1. copper monosulfide (#166): r2SCAN spin polarisation of the current, negative for the minority spin 0.00 %, lowest plasma frequency of any direction 2.52 eV, highest plasma frequency of any direction 4.66 eV, resistivity times mean free path 13.1 10⁻¹⁶ Ω m², resistivity times mean free path, along the best axis 10.1 10⁻¹⁶ Ω m², resistivity times mean free path, along the worst axis 32.3 10⁻¹⁶ Ω m²
2. Zr₄Hf₂KAs₃Te₆ (#38): r2SCAN spin polarisation of the current, negative for the minority spin 0.00 %, lowest plasma frequency of any direction 0.32 eV, highest plasma frequency of any direction 2.76 eV, resistivity times mean free path 49.2 10⁻¹⁶ Ω m², resistivity times mean free path, along the best axis 32.9 10⁻¹⁶ Ω m², root-mean-square Fermi velocity 4.72 10⁵ m/s
3. HfLiS₂ (#194): r2SCAN spin polarisation of the current, negative for the minority spin 0.00 %, lowest plasma frequency of any direction 1.28 eV, highest plasma frequency of any direction 3.47 eV, resistivity times mean free path 18.6 10⁻¹⁶ Ω m², resistivity times mean free path, along the best axis 13.4 10⁻¹⁶ Ω m², resistivity times mean free path, along the worst axis 83.9 10⁻¹⁶ Ω m²
4. GaGe (#63): r2SCAN spin polarisation of the current, negative for the minority spin 0.00 %, lowest plasma frequency of any direction 6.04 eV, highest plasma frequency of any direction 8.43 eV, resistivity times mean free path 11.2 10⁻¹⁶ Ω m², resistivity times mean free path, along the best axis 9.1 10⁻¹⁶ Ω m², resistivity times mean free path, along the worst axis 14.2 10⁻¹⁶ Ω m²
5. L21 Zn₂AuCu: r2SCAN spin polarisation of the current, negative for the minority spin 0.00 %, lowest plasma frequency of any direction 9.37 eV, highest plasma frequency of any direction 9.37 eV, resistivity times mean free path 8.1 10⁻¹⁶ Ω m², resistivity times mean free path, along the best axis 8.1 10⁻¹⁶ Ω m², resistivity times mean free path, along the worst axis 8.1 10⁻¹⁶ Ω m²
6. NiBe (Pm-3m): r2SCAN spin polarisation of the current, negative for the minority spin 0.00 %, lowest plasma frequency of any direction 6.54 eV, highest plasma frequency of any direction 6.54 eV, resistivity times mean free path 7.6 10⁻¹⁶ Ω m², resistivity times mean free path, along the best axis 7.6 10⁻¹⁶ Ω m², resistivity times mean free path, along the worst axis 7.6 10⁻¹⁶ Ω m²
7. Zr₃Hf₂C₃ (#194): r2SCAN spin polarisation of the current, negative for the minority spin 0.00 %, lowest plasma frequency of any direction 1.97 eV, highest plasma frequency of any direction 2.80 eV, resistivity times mean free path 26.7 10⁻¹⁶ Ω m², resistivity times mean free path, along the best axis 23.1 10⁻¹⁶ Ω m², resistivity times mean free path, along the worst axis 38.9 10⁻¹⁶ Ω m²
8. Rh₂S (#225): r2SCAN spin polarisation of the current, negative for the minority spin 0.00 %, lowest plasma frequency of any direction 3.25 eV, highest plasma frequency of any direction 3.25 eV, resistivity times mean free path 13.8 10⁻¹⁶ Ω m², resistivity times mean free path, along the best axis 13.8 10⁻¹⁶ Ω m², resistivity times mean free path, along the worst axis 13.8 10⁻¹⁶ Ω m²